Simulation summary

Calculations on an O atom (bonded to 1 In, 1 Ga and 1 Zn; 3.14 Å from the defect) at an O vacancy (charge 0; the missing O was bonded to 1 In, 1 Ga and 1 Zn; nearest metals Ga at 1.6 Å, In at 2.4 Å, Zn at 2.5 Å, Zn at 2.8 Å and In at 3.0 Å) in a-InGaZnO4 cooled at a rate of 270 × 10¹² K/s with r2SCAN meta-GGA (remark: such values missed their lab check; a learned potential made the glass; it may ionize in a larger cell) yield a quadrupole coupling C_Q of ¹⁷O of 3.86 MHz and a field-gradient asymmetry η of 0.68.

With PBEsol ΔSCF on r²SCAN+rVV10 geometries, we obtain for an F atom (in C2F3O2; bonded to C; one of 3 alike) of the adsorbed product of the step OH* + CF3COOH → O2CCF3* + H2O on OH-terminated amorphous SiO2 (4.1 OH nm⁻²) (coverage 0.69 per nm²) (remark: not checked against measurements; one small patch, and a learned potential made the glass; the surface is metastable, as it has a lower form; the product may have lower forms) a core-level F 1s binding-energy shift (relative to F bonded to C in gaseous CF3COOH) of -0.60 eV.